First-principles data

NaLi5P2 in P3m1, (11-20) surface, 10.8 Å film / DFT (LDA) / electron affinity 2.49 eV
PbSiGe2(11-20) in P3m1, 6.3 Å thick film / DFT (LDA) / density of states within about 0.2 eV of the Fermi level 0.546 states/eV per atom
W2S3Se in Cm, sheet, 1 layer / r2SCAN+rVV10 (remark: doubtful: it includes the strain energy of another functional's geometry) / cleavage energy 0.33 J/m2
IrPdGe in P4/nmm, Zn_Pd center, site fraction 1/8 / DFT-PBEsol / density of states within about 0.4 eV of the Fermi level 0.542 states/eV per atom
InGa3P4(11-20) in P3m1, 7.9 Å thick film / DFT-PBE / mean distance to the nearest neighbour 2.371 Å / distance between the film's outermost nuclei 6.787 Å / shortest distance between two atoms 2.316 Å
InCuGa2O4 in P-6m2, Cd_Ga center, site fraction 1/8 / DFT-PBEsol (remark: doubtful) / net spin moment of the cell 0.249 μB / largest spin moment on one atom 0.073 μB
CdZnS2(11-20) in R3m, 3.9 Å thick film / DFT (LDA) / surface energy 0.45 J/m2
HfSnGeSi3N8 in Pm / vdW-DF (remark: doubtful) / hole mass (harmonic mean over directions) 1.452 m_e
L12 NbRu3(111), 6.7 Å thick film / DFT-PBE / work function 4.69 eV
HfZrSe4, sheet / DFT-HSE06 / calculated band gap 1.05 eV
AlGaHfMoO8 in Cm / DFT-r2SCAN / calculated band gap 1.96 eV
Al3Ni2, (0001) film, about 10 Å thick, with Ti for the outermost Al / PW91 / density of states within about 0.2 eV of the Fermi level 0.533 states/eV per atom
In3Al2As2Sb3(100) in Imm2, 4.4 Å thick film / rev-vdW-DF2 / electron affinity 3.94 eV
Ga2AlAs3(11-20) in P3m1, 8.1 Å thick film / DFT (LDA) / ionization energy 5.21 eV
NaNbO3 in R3c, N substituting for O, 1 in 18 / DFT-PBE / lattice constant a 5.558 Å / lattice constant c 13.95 Å / mean distance from the doped site to its nearest neighbour 1.960 Å / change in volume per atom 0.776 %
GaVC2(11-20) in R3m, 6.5 Å thick film / DFT-PBEsol / electron affinity 3.91 eV